Task: estimate the PBE+D4 result for AlInSb2 (P-4m2).
Answer: direction-averaged hole mass mh (harmonic mean) 0.087 m_e

Q: What does r2SCAN+D3(BJ) give for beta-tetrabromogermane (under 2 GPa pressure) (remark: doubtful)?
A: The direction-averaged hole mass mh (harmonic mean) is 1.083 m_e.

Task: estimate the DFT-PBEsol result for Ga4CdZnSe8 (C2).
Answer: direction-averaged hole mass mh (harmonic mean) 0.274 m_e

Task: estimate the DFT-PBEsol result for In2Sc5N7 (C2/m).
Answer: direction-averaged hole mass mh (harmonic mean) 0.514 m_e

Task: estimate the DFT (LDA) result for scandium orthoaluminate (ScAlO3) (R3c).
Answer: direction-averaged hole mass mh (harmonic mean) 1.092 m_e

Q: What does DFT (LDA) give for 2H-WSSe (P63mc) ((0001)-plane biaxial strain: +1%)?
A: The direction-averaged hole mass mh (harmonic mean) is 0.555 m_e.

Task: estimate the non-SCC DFTB+LJ (tight binding) result for h-boron nitride (P63/mmc) (+0.8% strain applied along the [1-100] axis) (remark: doubtful).
Answer: direction-averaged hole mass mh (harmonic mean) 0.963 m_e

Q: What does DFT-PBEsol give for NbTaAlYO8 (P2) (+2% strain applied along the [010] axis)?
A: The direction-averaged hole mass mh (harmonic mean) is 1.918 m_e, the total energy per atom referenced to zero strain is 1.821 meV per atom and the σ_uniaxial (tensile > 0) is 2.628 GPa.